Task: estimate the HSE06 result for interstitial Ag in monoclinic HfO2 (space group P21/c) (charge +2, spin 1/2, about Ci symmetry, nucleus: O with 3 Hf at 2.03 to 2.14 Å, 4.74 Å from the atom with the most spin, mean of 2 alike).
Answer: smallest-magnitude principal value of the ¹⁷O hyperfine tensor -0.76 MHz, ¹⁷O principal hyperfine coupling constant (middle by magnitude) -0.87 MHz, ¹⁷O principal hyperfine coupling constant (largest in magnitude) -4.81 MHz and core correction A<sub>1c</sub> to the ¹⁷O Fermi-contact hyperfine coupling 1.05 MHz